DFT results

At the AM05 level, ordered Sr2ZnSb0.5P1.5 in Cm, monoclinic (remark: doubtful: it includes the strain energy of another functional's geometry) shows an alloy formation enthalpy from the Ibam parent compounds Sr2ZnSb2 and Sr2ZnP2 of 24.62 meV per atom.
At the AM05 level, ordered Sr2ZnSb1.5P0.5 in Cm, monoclinic (remark: doubtful: it includes the strain energy of another functional's geometry) shows an alloy formation enthalpy from the Ibam parent compounds Sr2ZnSb2 and Sr2ZnP2 of 18.76 meV per atom.